Calculated properties

Within GFN1-xTB (tight binding), the W_Mo defect (site 3 of 4) in TaMo4Se10 (space group P1, triclinic) (1 in 8) is found to have an electronic DOS in a window of about ±0.4 eV centered on the Fermi energy of 0.588 states/eV per atom. Within DFT-PBEsol, Rb4PtAs2 (space group R-3m, rhombohedral) is found to have a C33 of 32.58 GPa, a C44 of 5.41 GPa, a polycrystalline Poisson's ratio ν (Hill average) of 0.300, a polycrystalline longitudinal sound velocity of 2.441 km/s, a transverse elastic wave velocity in the polycrystal of 1.304 km/s and a Debye temperature from elastic constants of 128.1 K. Within DFT-HSE06, the Va_H^0 defect in K2CdAsH (space group P21/m, monoclinic) (30-atom cell) is found to have a computed largest energy gap near the Fermi level of 0.717 eV, a computed E_gap (HOMO-LUMO) of 0.717 eV and a net μ_spin per cell of 1 Bohr magnetons. Na4InRh3Se8 (space group R-3m, rhombohedral) was studied in DFT-r2SCAN, where its hole conductivity effective mass (directional harmonic mean) equals 0.733 mₑ and its mixing energy relative to NaRhSe2 and NaInSe2 in the R-3m structure equals 17.05 meV/atom. A (100)-oriented surface of Mo4Cr3 (space group I4/mmm, tetragonal) (6.0 Å film) was studied in DFT (LDA) (remark: doubtful: it includes the strain energy of another functional's geometry), where its E_surf equals 3.61 J m⁻². Within SG4, Ag4AlInGa2S8 (space group C2/m, monoclinic) (remark: doubtful: it includes the strain energy of another functional's geometry) is found to have a mixing energy relative to Ag2InGaS4 and Ag2AlGaS4 in the P-3m1 structure of 1.778 meV/atom. A (10-10)-oriented surface of AlGeO3 (space group P-31m, trigonal) (4.2 Å film) was studied in MS-PBEl, where its conduction band minimum below the vacuum level equals 3.21 eV. Y5CN4 (space group R-3m, rhombohedral) was studied in SG4, where its electronic DOS in a window of about ±0.4 eV centered on the Fermi energy equals 0.258 states/eV per atom. The Te_I^0 defect in ScTeI (space group P3m1, trigonal) (27-atom cell, from the pure elements) was studied in HSE06+D3(BJ) (remark: doubtful: it includes the strain energy of another functional's geometry), where its formation energy E_f equals 2.06 eV. Within DFT-HSE06, the (100) surface of ZrRuAl (space group Cmcm) (6.1 Å film) is found to have an electronic DOS in a window of about ±0.2 eV centered on the Fermi energy of 0.458 states/eV per atom. A (100)-oriented surface of InGaTe3 (space group C2, monoclinic) (12.8 Å film) was studied in HISS+SOC, where its conduction band minimum below the vacuum level equals 4.36 eV. The Va_Ge^0 defect in PtNi3GeSi3 (space group R3, rhombohedral) (32-atom cell) was studied in DFT-PBEsol, where its electronic DOS in a window of about ±0.4 eV centered on the Fermi energy equals 0.364 states/eV per atom.